a mean-field microkinetic model on rev-vdW-DF2 (worse than guessing on published processes) run on thermal atomic layer deposition of Rh on Rh(111) using RhH(CO)4, CH3CH2I and H2, pulsed in that order, doses: 10 Pa for 2 s then 100 Pa for 10 s then 100 Pa for 10 s, with 5 s purges (remark: this model missed its lab check; the model has no sink for the precursor's carbon, so any that stays limits growth; unlimited, CVD-like growth from an endless supply of gas, with solid C favoured) finished: net per-cycle Rh growth at 100 °C = 8.0 atoms/nm², net per-cycle Rh growth at 200 °C = 5200 atoms/nm², net per-cycle Rh growth at 300 °C = 150000 atoms/nm², net per-cycle Rh growth at 400 °C = 140000 atoms/nm²
a mean-field microkinetic model on rev-vdW-DF2 (worse than guessing on published processes) run on thermal ALD of RhSi on Si-terminated MnP-type RhSi(011) (b < a < c) using Rh(CH2CHCH2)3 followed by SiH3CH3, doses: 10 Pa for 2 s then 100 Pa for 10 s, with 5 s purges (remark: this model missed its lab check; growth from the precursor alone may be false; the precursor already loosens a ligand as it lands; the model has no sink for the precursor's carbon, so any that stays limits growth; no growth of RhSi, with solid C favoured; that may be false, as this functional puts deposition too far uphill; not yet steady) finished: net per-cycle Rh growth at 100 °C = 0.00 atoms/nm², net per-cycle Si growth at 100 °C = 0.00 atoms/nm²